Zr6CO2(10-10) surface (P-31m), 19.5 Å thick film by N12 => calculated band gap 0.00 eV
ZrBaN2, (100) slab, approximately 10 Å thick, with Pb on the outermost Ba sites by DFT (r2SCAN) => electron affinity 2.46 eV
Mn2SCl2 (C2/m), neutral Cl-on-S antisite, 30-atom cell, from the pure elements by DFT-LDA (remark: doubtful: it includes the strain energy of another functional's geometry) => formation energy 0.51 eV
Sc3PtZn3Si2 (P-62m) by DFT-LDA (remark: doubtful: it includes the strain energy of another functional's geometry) => formation energy -0.79 eV per atom